DFT results

## antifluorite Mg2Pb
BLYP results
elastic stiffness constant C33: 53.2 GPa
elastic stiffness constant C44: 24.4 GPa
elastic stiffness constant C66: 24.4 GPa
measured: C44 = 30.9 GPa